DFT results

trigonal Ga$_{3}$P$_{2}$As (P3m1, No. 156) / GGA-PBEsol / calculated minimum direct band gap: 1.188 eV
monoclinic CaGeSe$_{2}$ (Pm, No. 6) / DD-PBE0 / calculated minimum direct band gap: 1.038 eV
tetragonal ScFr$_{3}$F$_{6}$ (I4/m, No. 87) / HSE / calculated minimum direct band gap: 7.853 eV
rhombohedral CdLi$_{4}$N$_{2}$ (R-3m, No. 166) / PBEsol+U / calculated minimum direct band gap: 1.454 eV
monoclinic SnF$_{2}$Cl$_{2}$ (P2/c, No. 13), at 4.5 GPa / HSE06+D3(BJ) / calculated minimum direct band gap: 3.965 eV
half-Heusler TiPtGe (F-43m), at 3 GPa / ωB97X / calculated minimum direct band gap: 6.862 eV
Ga2SiSe (I-42d), on the lattice of Ga2SiTe / TM / calculated minimum direct band gap: 0.820 eV
ferroelectric LiTaO3 (R3c), +4.5% biaxial strain in the (0001) plane / HSE / calculated minimum direct band gap: 5.140 eV [lab value: unstrained LiTaO3 (R3c): smallest direct gap = 4.9 eV (298 K)]
tetragonal Al$_{2}$InBN$_{4}$ (P-42m, No. 111), at 2.5 GPa / r2SCAN50 / calculated minimum direct band gap: 6.328 eV
rhombohedral Al$_{3}$B$_{2}$P$_{5}$ (R3m, No. 160) / PBE0+SOC / calculated minimum direct band gap: 2.877 eV
trigonal Zn$_{5}$MgS$_{4}$Se$_{2}$ (P3m1, No. 156), +2% biaxial strain in the (0001) plane / r²SCAN / calculated minimum direct band gap: 2.144 eV
tetragonal ordered Hf$_{0.5}$Zr$_{0.5}$O$_{2}$ (I-4m2, No. 119) / GGA-PBEsol / calculated minimum direct band gap: 4.252 eV
Cs2PdF6 (P-3m1) / r2SCANh / calculated minimum direct band gap: 3.871 eV
tetragonal AuCs$_{5}$O$_{2}$Se (P4/mmm, No. 123) / OFR2 / calculated minimum direct band gap: 1.241 eV
tetragonal In$_{2}$ScYN$_{4}$ (I4/mmm, No. 139), at 16 GPa / HSE / calculated minimum direct band gap: 1.859 eV
hexagonal Zr$_{2}$N$_{2}$Se (P6$_{3}$/mmc, No. 194), at 4 GPa / HISS / calculated minimum direct band gap: 2.991 eV